Calculated properties

At the PET-MAD-S 1.6 (machine-learned potential) level, WTiC2 (Pmm2) (remark: without LO-TO splitting) shows a highest Γ-point phonon frequency of 628 cm⁻¹.
According to EAM (force field), TaW2 (I4/mmm, No. 139) (remark: without LO-TO splitting) has a highest Γ-point phonon frequency of 183 cm⁻¹.
According to SevenNet-0 (machine-learned potential), IrCu (P-3m1, No. 164) (remark: without LO-TO splitting) has a highest Γ-point phonon frequency of 193 cm⁻¹.
According to PET-MAD-S 1.6 (machine-learned potential), B2 ZrRu (Pm-3m) (remark: without LO-TO splitting) has a highest Γ-point phonon frequency of 168 cm⁻¹.